Simulation summary

optB86b-vdW gives the (101) surface of Y3Ru2In [P4/mmm] (9.8 Å film) an E_vac − EF of 3.8 eV. GAM gives the (0 0 1) surface of cubic Ta3Zn2N [P4132] (5.2 Å film) an E_vac − EF of 3.8 eV. GGA-PBEsol gives the (0 1 0) surface of orthorhombic ScHfGe4 [Amm2] (5.7 Å film) (remark: doubtful: the cells may differ in a second way, such as a distortion that only some of them made, so their differences needn't come from the stated change) an E_vac − EF of 4.4 eV. HISS gives a (010) film of IrRhAl4 (about 7 Å thick (on the ordered crystal's own axes)) an E_vac − EF of 4.6 eV. vdW-DF-cx predicts that a film, in (10-10) orientation, of Y3Sb2Te (about 11 Å thick ({211} on the underlying cubic axes), with Sc for the outermost Y) has an E_vac − EF of 3.5 eV. rMS-RPBEl gives the (1 0 0) surface of tetragonal Mg4RhCu [I422] (9.5 Å film) an E_vac − EF of 3.3 eV. r²SCAN predicts that the (1 0 0) surface of tetragonal La2Sb [I4/mmm] (6.9 Å film) has an E_vac − EF of 2.7 eV. r²SCAN gives the (11-20) surface of CuTiGe [P63mc] (6.1 Å film) an E_vac − EF of 4.5 eV. HSE predicts that the (0 0 1) surface of triclinic InSnSe3 [P-1] (21.6 Å film) has an E_vac − EF of 5.3 eV. TM gives the (1 0 1) surface of tetragonal Ga2Sn2Bi [I4/mmm] (11.2 Å film) an E_vac − EF of 4.2 eV. r²SCAN gives the (1 0 0) surface of tetragonal YCoSi [P4/nmm] (5.9 Å film) an E_vac − EF of 3.3 eV. r²SCAN gives the (1 0 0) surface of tetragonal Pd2Zn5 [P4/mbm] (4.4 Å film) an E_vac − EF of 4.1 eV. DFT-LDA predicts that the (10-10) surface of trigonal Sc3AsS2 [P-3m1] (12.9 Å film) has an E_vac − EF of 3.8 eV. HSE predicts that a (110) film of VWFe2 (about 8 Å thick, with Ru for the outermost Fe) has an E_vac − EF of 4.9 eV. r²SCAN gives the (0 1 0) surface of orthorhombic CaSn4Se6 [Cmm2] (8.8 Å film) an E_vac − EF of 5.2 eV. GGA-PBEsol gives the (100) surface of ZrPd2Cu [Pmmn] (6.8 Å film) an E_vac − EF of 4.3 eV. DFT-LDA predicts that a film, in (110) orientation, of Ru3PtGeSi3 (about 11 Å thick, with Ga for the outermost Si) has an E_vac − EF of 5.0 eV. GGA-PBEsol predicts that the (10-10) surface of rhombohedral InGaO2 [R-3m] (3.5 Å film) has an E_vac − EF of 5.2 eV. optB88-vdW gives the (1 1 0) surface of tetragonal Sc4RhGa3 [P4/mmm] (11.6 Å film) an E_vac − EF of 4.2 eV. HSE12 predicts that the (10-10) surface of rhombohedral Mg2Ga [R32] (4.6 Å film) has an E_vac − EF of 3.8 eV. r²SCAN predicts that the (0 1 0) surface of orthorhombic TaNb2Mo3 [Amm2] (9.6 Å film) has an E_vac − EF of 3.8 eV. r²SCAN predicts that the (1 0 0) surface of tetragonal Hf5NbIn2 [I4/mmm] (6.5 Å film) has an E_vac − EF of 4.0 eV. GGA-PBEsol gives the (100) surface of MgHf2Ni2 [P4/mbm] (14.4 Å film) an E_vac − EF of 3.9 eV. GGA-PBEsol predicts that the (010) surface of Ta5Sn [Cmmm] (13.7 Å film) has an E_vac − EF of 5.0 eV.